First-principles data

| Crystal | Space group | Functional | Permittivity at 633 nm (ε1) | Permittivity at 633 nm (ε2) |
|---|---|---|---|---|
| monoclinic Hf₂Si₄V₃ | No. 14 | r²SCAN | 2.5 | 18 |
| monoclinic Cu₃S₈V₄ | No. 8 | r²SCAN | 9.7 | 8.7 |
| tetragonal Au₃La₂RhZn₄ | No. 115 | r²SCAN | -5.9 | 13 |
| orthorhombic B₆Mn₅ | No. 65 | r²SCAN | 1.2 | 20 |
| Sc3PtGe3 | C2/m | r²SCAN | 4.6 | 15 |
| monoclinic GeRh₂Zr₂ | No. 15 | r²SCAN | 0.22 | 24 |
| hexagonal In₃Pd₂PtZr₃ | No. 189 | r²SCAN | 2.1 | 29 |
| hexagonal Ga₃RuSi₂Y₃ | No. 189 | r²SCAN | 11 | 18 |